Calculations on a surface O atom (bonded to H and 2 Al; donating an H bond to O; 3.4 Å below the adsorbate-free surface's top heavy atom) beside intact adsorbed Ta(NMe2)5 on Al2O3 (amorphous, 7.2 surface OH per nm²) (coverage 0.45 × 10¹⁴ cm⁻²) with r2SCAN+rVV10 (remark: one small patch, and a learned potential made the glass; the surface is metastable, as it has a lower form; partly dissociated, with a bond stretched by over 18%; at best metastable, as a reacted form is lower; a bond of the surface opens) yield an internuclear distance of the oxygen-hydrogen bond of 1.00 Å, an internuclear distance of the oxygen-aluminum bond of 1.77 Å and a H···O hydrogen-bond length (as donor) of 1.57 Å.
With r2SCAN+rVV10, we obtain for an O atom (bonded to H and C; donating an H bond to O) of intact adsorbed EtCOOH on anatase TiO2(001) hydroxylated to 4.7 terminal OH groups/nm² (coverage 0.78 × 10¹⁴ cm⁻²) (remark: the real surface's full reconstruction is left out) an internuclear distance of the oxygen-hydrogen bond of 1.10 Å, an internuclear distance of the oxygen-carbon bond of 1.27 Å, a H···O hydrogen-bond length (as donor) of 1.34 Å and a height above the topmost non-hydrogen atom of the adsorbate-free surface of 1.6 Å.
With r2SCAN+rVV10, we obtain for an O atom (bonded to H and O; donating an H bond to O) of intact adsorbed H2O2 on hydroxylated monoclinic ZrO2(-111) surface (4.5 bridging OH/nm²) (coverage 0.75 × 10¹⁴ cm⁻²) (remark: at best metastable, as a reacted form is lower; a bond of the surface opens) an internuclear distance of the oxygen-hydrogen bond of 0.99 Å, a bond distance R(O–O) of 1.45 Å, a H···O hydrogen-bond length (as donor) of 1.75 Å and a height above the topmost non-hydrogen atom of the adsorbate-free surface of 1.6 Å.
With r2SCAN+rVV10, we obtain for a surface O atom (bonded to H and La, and to Ta of the adsorbate; donating an H bond to O; 0.3 Å above the adsorbate-free surface's top heavy atom) beside the adsorbed product of the step O-Ta(NMe2)4* + H2O → O-Ta(NMe2)3(OH)* + HNMe2 (earlier: Ta(NMe2)5 binds at O-H and loses NMe2 as HNMe2) on hydroxylated hexagonal La2O3(0001), with 10.0 OH per nm² (coverage 0.83 per nm²) (remark: one of several forms of this termination; the surface is metastable, as it has a lower form; the product may have lower forms) an internuclear distance of the oxygen-hydrogen bond of 0.97 Å, an internuclear distance of the oxygen-lanthanum bond of 2.49 Å, a r(O_surf–Ta_ads) of 2.11 Å and a H···O hydrogen-bond length (as donor) of 2.09 Å.